Calculated properties

Ba2P2O7 (P1)
functional: DFT-r2SCAN
hole mass 11° off the a-axis: 5.7 m_0
hole mass m_h at 12° off the b-axis: 11 m_0

SnF₄ (Ccce)
functional: r²SCAN+rVV10
m_h* along a: 2.9 m_0
c-axis hole mass m_h,c: 6.2 m_0
hole effective mass along the b axis: 44 m_0

Er₂Cu(SO₄)₂(TeO₃)₂ (P1̄)
functional: DFT-r2SCAN
m*_h (2° off [101̄]): 28 m_0

Na3PaPu2N6 (C2/m)
functional: DFT-r2SCAN
hole effective mass along the b axis: 0.58 m_0
hole effective mass at 5° from the c* axis: 24 m_0

ZrGeMoO₆ (P4₂nm)
functional: r²SCAN+U
basal-plane hole effective mass: 8.4 m_0
c-axis hole mass m_h,c: 20 m_0

LiBaAlBi₂ (I4̄m2)
functional: r²SCAN+rVV10
basal-plane hole effective mass: 1.2 m_0
c-axis hole mass m_h,c: 0.052 m_0

AgBO₂ (C2/c)
functional: r²SCAN+rVV10
hole mass 8° off the a-axis: 1.8 m_0
hole effective mass along the b axis: 2.0 m_0
hole effective mass at 8° from the c* axis: 3.4 m_0

K₃(B₁₂H₁₂)I (R3̄m)
functional: DFT-r2SCAN
basal-plane hole effective mass: 2.8 m_0
c-axis hole mass m_h,c: 2.7 m_0

Bi₂TeS₂ (R3m)
functional: r²SCAN+rVV10
basal-plane hole effective mass: 0.61 m_0
c-axis hole mass m_h,c: 1.1 m_0

Cs₃TeF₈ (I4̄2m)
functional: DFT-r2SCAN
basal-plane hole effective mass: 12 m_0
c-axis hole mass m_h,c: 12 m_0

La₂ZnO₄ (Pnma)
functional: DFT-r2SCAN
m_h* along a: 1.5 m_0
c-axis hole mass m_h,c: 3.6 m_0
hole effective mass along the b axis: 7.2 m_0

C₂₆H₃₉Cl₂N₂O₄Y (C2)
functional: r²SCAN+rVV10
hole effective mass along the b axis: 34 m_0